| compound | system | theory | remark | result |
|---|---|---|---|---|
| dehydrated amorphous SiO2 with strained, exposed Si sites and 1.4 free OH/nm² | Hf atom (bonded to 4 O, and to O of the surface) of intact adsorbed Hf(OMe)4, coverage 0.69 per nm² | r2SCAN ΔSCF on r2SCAN+rVV10 geometries | not checked against measurements; one small patch, and a learned potential made the glass; the surface is metastable, as it has a lower form; at best metastable, as a reacted form is lower; less sure for a transition metal in a compound | core-level Hf 4f7/2 binding-energy shift (relative to Hf bonded to 4 O in gaseous Hf(OMe)4) 1.51 eV; initial-state part of the Hf 4f7/2 shift (relative to Hf bonded to 4 O in gaseous Hf(OMe)4) 2.22 eV; final-state (screening) part of the Hf 4f7/2 shift (relative to Hf bonded to 4 O in gaseous Hf(OMe)4) -0.71 eV |
| hydroxylated m-HfO2(001) at a bridging OH coverage of 7.6 nm⁻² | surface Hf atom (bonded to 6 O, and to O of the adsorbate; 1.0 Å below the adsorbate-free surface's top heavy atom) beside reacted acetylacetone (enol) (split into C5H7O2 (on Hf) and H (on O)), coverage 0.95 per nm² | PBEsol ΔSCF on r2SCAN+rVV10 geometries | its lab check passed, but had no case like this; other products may be lower; less sure for a transition metal in a compound | ΔBE(Hf 4f7/2) vs. the substrate peak 0.28 eV |